hexagonal WBe2C2 [P6_3/mmc], element: Be, temperature: 1200, vacancies: 2 by PET-MAD, by classical dynamics (remark: an upper limit) -> log₁₀ D_tr of Be (or upper bound) at 1200 K for a vacancy fraction of 2% on its sublattice (universal-potential MD) -7.16 cm²/s